We ran the study of doping limits (r2SCAN, against HSE06's band edges) on AgAlTeS (Cc) and found that its n-type doping limit below the conduction-band bottom is 1.05 eV, its p-type doping limit above the valence-band top is 0.10 eV and its lower doping limit is 0.10 eV.
When RbZnScSe$_{3}$ (Cmcm) is calculated with the study of doping limits (r2SCAN, against HSE06's band edges), the n-type doping limit below the conduction-band bottom is 0.41 eV, the p-type doping limit above the valence-band top is -0.29 eV and the higher doping limit is 0.41 eV.
We ran the study of doping limits (r2SCAN+rVV10, against HSE06's band edges) on β-indium monoselenide and found that its n-type doping limit below the conduction-band bottom is -0.81 eV and its p-type doping limit above the valence-band top is -0.32 eV.
When CuAlSeS (I212121) is calculated with the study of doping limits (r2SCAN, against HSE06's band edges), the n-type doping limit below the conduction-band bottom is 1.22 eV and the p-type doping limit above the valence-band top is -0.14 eV.
When La$_{2}$Ta$_{2}$O$_{7}$Cl$_{2}$ (C2/m) is calculated with the study of doping limits (r2SCAN, against HSE06's band edges), the n-type doping limit below the conduction-band bottom is -0.40 eV and the p-type doping limit above the valence-band top is 1.24 eV.
When wurtzite-stannite copper zinc silicon selenide is calculated with the study of doping limits (r2SCAN, against HSE06's band edges), the n-type doping limit below the conduction-band bottom is 1.05 eV and the p-type doping limit above the valence-band top is 0.03 eV.
We ran the study of doping limits (r2SCAN+rVV10, against HSE06's band edges) on In$_{2}$SnTe (I$\bar{4}$2d) and found that its n-type doping limit below the conduction-band bottom is -0.42 eV, its p-type doping limit above the valence-band top is 0.09 eV and its lower doping limit is -0.42 eV.
We ran the study of doping limits (r2SCAN, against HSE06's band edges) on inverse spinel zinc orthostannate (Imma) and found that its n-type doping limit below the conduction-band bottom is -0.627 eV and its p-type doping limit above the valence-band top is 1.31 eV.